{"compound": "LaYBi2 (11-20) surface", "space_group": "R-3m, #166", "system": "9.1 Å thin film", "method": "GGA-PBEsol", "surface energy [J/m2]": 0.98}
{"compound": "VMoN2 (11-20) surface", "space_group": "P-6m2, #187", "system": "4.2 Å thin film", "method": "r²SCAN", "surface energy [J/m2]": 2.91}
{"compound": "NaCuC2 (110) surface", "space_group": "P4/mmm, #123", "system": "15.8 Å thin film", "method": "GGA-PBEsol", "surface energy [J/m2]": 0.19}
{"compound": "V3Mo8", "space_group": "C2/m", "system": "(100) surface, 14.1 Å film", "method": "r²SCAN", "surface energy [J/m2]": 3.30}
{"compound": "Ti2Mo3Si4", "space_group": "P21/c", "system": "(100) surface, 12.3 Å film", "method": "r²SCAN", "surface energy [J/m2]": 1.94}
{"compound": "RbAgH2Br4", "space_group": "I222", "system": "(010) surface, 12.1 Å film", "method": "LDA", "remark": "doubtful: it includes the strain energy of another functional's geometry", "surface energy [J/m2]": 0.20}
{"compound": "In2Ga3P5", "space_group": "I-4m2", "system": "(100) surface, 7.9 Å film", "method": "GGA-PBEsol", "surface energy [J/m2]": 0.77}
{"compound": "VAl12", "space_group": "Im-3", "system": "(001) surface, 3.8 Å film", "method": "PET-OMat-S (machine-learned potential)", "surface energy [J/m2]": 1.16}